First-principles data

| compound | space group | system | method | remark | result |
|---|---|---|---|---|---|
| MgVO₂ | I4₁/amd, tetragonal | Na atom occupying a Mg lattice site, on 1 of 8 sublattice sites | SOGGA11-X | doubtful: the k-mesh, or the interpolation on it, may be too coarse | theoretical largest gap near E_F 1.816 eV; theoretical energy gap between occupied and unoccupied states 0.000 eV |
| Sc₄PtAu₂Zn | R3̄m, rhombohedral | Ni atom occupying a Pt lattice site, on 1 of 4 sublattice sites | r²SCAN | - | density of states within about 0.4 eV of the Fermi energy 0.650 states/eV per atom |
| Cd₂HgSSe₂ | Cmc2₁, orthorhombic | - | PET-MAD-S 1.6 (machine-learned potential) | - | minimum optical phonon frequency ω_min at the Γ point (imaginary modes negative) 28.32 1/cm |
| CdZn₅SeTe₅ | P3m1, trigonal | neutral interstitial Cu, simulation box of 36 atoms | r²SCAN | doubtful: the moment doesn't fit the electron count, so bands are partly filled on this k-mesh | total magnetization of the cell 0.750 μ_B; largest on-site spin moment 0.078 μ_B |
| Mg₂Pb₅S₄Se₃ | Cm, monoclinic | - | r²SCAN | - | lattice constant a 7.136 Å; length of lattice vector b 4.120 Å; unit-cell edge length c 24.17 Å |
| La₃RuIn | - | slab cut parallel to the (101̄0) plane, slab thickness of about 13 Å, surface indexed in the ordered cell | SOGGA | - | work function 2.91 eV |
| Sr₂LaTaO₆ | P2₁/c, monoclinic | - | DD-PBE0 | - | theoretical largest gap near E_F 6.014 eV; theoretical energy gap between occupied and unoccupied states 6.014 eV |
| GeSeTe | P2₁/m, monoclinic | two-dimensional structure, thickness of 2 layers | r2SCAN+rVV10 | - | mean distance to the closest neighbouring atom 2.621 Å; thickness excluding van der Waals radii 8.111 Å; mean layer spacing 5.112 Å |
| ordered ZnSn₀.₇₅Si₀.₂₅P₂ | C2, monoclinic | - | GGA-PBEsol | - | mean atomic volume 21.4 Å3/atom |
| CuSO₃ | C2/m, monoclinic | neutral vacant Cu site, simulation box of 30 atoms | rVV10 | - | mean radial shift ⟨Δr⟩ of the defect's first neighbours (negative if inward) 0.129 Å; maximum host-atom displacement 0.389 Å |
| MnHfF₆ | R3̄, rhombohedral | - | PBEsol+U | - | largest on-site spin moment 4.695 μ_B |
| (100)-oriented YIr₂GaSi surface | P4/nmm, tetragonal | t_film = 10.2 Å | DFT-LDA | - | work function 4.44 eV |
| Ca₂CoIn₈ | P4/mmm, tetragonal | neutral vacant In site (site 1 of 3), simulation box of 33 atoms | HSE | - | density of states within about 0.4 eV of the Fermi energy 0.383 states/eV per atom |
| Cs₂Ca₂H₂Cl₃F | Fmmm, orthorhombic | - | MS0 | doubtful: the cell and its end members may not have kept one structure | alloy formation enthalpy from the P4/mmm parent compounds CsCaHF₂ and CsCaHCl₂ 27.84 meV/atom |
| Nb₂WSi₃C₆ | P3m1, trigonal | Sn atom occupying a C lattice site (site 1 of 6), on 1 of 24 sublattice sites | vdW-DF2 | - | density of states within about 0.4 eV of the Fermi energy 0.340 states/eV per atom |
| Zr₃SiO₈ | I4̄2m, tetragonal | N atom occupying an O lattice site (4-fold site), on 1 of 32 sublattice sites | r²SCAN | - | substitutional energy 5.34 eV |
| BaSi₆ | Cmcm, orthorhombic | In atom occupying a Si lattice site (site 2 of 3), on 1 of 36 sublattice sites | r²SCAN | - | density of states within about 0.4 eV of the Fermi energy 0.302 states/eV per atom |
| Mg3Nb6O11 | P-3m1 | Zr substituting for Nb, 1 in 12 | GGA-PBEsol | - | substitutional energy -0.68 eV |
| Pt₈Te | I4/mmm, tetragonal | neutral vacant Pt site (next to 11 Pt and 1 Te), simulation box of 27 atoms | r²SCAN | - | density of states within about 0.4 eV of the Fermi energy 0.882 states/eV per atom |
| Mo₄Cr₃ | I4/mmm, tetragonal | Sb atom occupying a Cr lattice site (8-fold site), on 1 of 15 sublattice sites | HSE | - | density of states within about 0.4 eV of the Fermi energy 0.481 states/eV per atom |
| (112̄0)-oriented BaIr₂PdGa₄ surface | R3̄m, rhombohedral | t_film = 8.5 Å | r²SCAN | doubtful | density of states within about 0.2 eV of the Fermi energy 0.491 states/eV per atom |
| TaNb₅ | F4̄3m, cubic | - | OFR2 | - | density of states within about 0.4 eV of the Fermi energy 0.985 states/eV per atom; ΔE_mix vs. Fd3̄m Nb and Fd3̄m Ta -16.64 meV/atom |
| YCu₃O₄ | Pm3̄n, cubic | neutral vacant Cu site, simulation box of 32 atoms | GGA-PBEsol | doubtful: the average over energy may be far from the value at the Fermi level itself, and can even change the other way | density of states within about 0.4 eV of the Fermi energy 0.380 states/eV per atom |
| (100)-oriented Cr₃NAs surface | I4/mcm, tetragonal | t_film = 7.9 Å | r2SCAN+rVV10 | doubtful: the cells may be in different spin or electronic states, so their differences needn't come from the stated change | density of states within about 0.2 eV of the Fermi energy 0.387 states/eV per atom; spin polarization near the Fermi level 48.05 %; largest on-site spin moment 2.745 μ_B |